r2SCAN meta-GGA gives the Mo_{Al} defect in YAl3N4 (Cm) (an ordered alloy, on the 2a site with 4 N neighbours at a mean 1.95 Å) a distance from the Mo atom to its nearest neighbour, N (charge +3) of 1.84 Å, a displacement of the Mo atom from the lattice site (charge +3) of 0.03 Å, a distance from the Mo atom to its nearest neighbour, N (charge +2) of 1.88 Å, a displacement of the Mo atom from the lattice site (charge +2) of 0.11 Å, a distance from the Mo atom to its nearest neighbour, N (charge +1) of 1.97 Å and a displacement of the Mo atom from the lattice site (charge +1) of 0.19 Å.